We ran HSE06 on GaAlNi4Hf4Sb2 (I-4) and found that its cell volume per atom is 17.7 Å^3/atom.
We ran PBEsol on Al2In2SnO8 (C2/m) and found that its transverse sound velocity vt of the polycrystalline aggregate is 3.407 km/s and its Debye temperature from elastic constants is 486.2 K.
When Cs6Te2SeS (P3) is calculated with r2SCAN, the calculated lowest direct bandgap is 2.024 eV.
We ran PBEsol on ZnSn2N (C2/m) and found that its cell volume per atom is 17.7 Å^3/atom.
We ran HSE06 on GaZnHf2 (Amm2) and found that its electronic DOS in a window of about ±0.2 eV centered on the Fermi energy is 0.490 states/eV per atom and its average Fermi velocity is 5.955 10⁵ m/s.
We ran WC on NbTaHfSi6 (P2) and found that its cell volume per atom is 14.9 Å^3/atom.
When Pd3La2Ge (R-3m) is calculated with r2SCAN, the electronic DOS in a window of about ±0.2 eV centered on the Fermi energy is 0.670 states/eV per atom.
When NbZrSb (I4/mmm) is calculated with PET-OMat-S (machine-learned potential) (remark: without LO-TO splitting), the highest-frequency Γ mode without LO–TO splitting is 226 1/cm.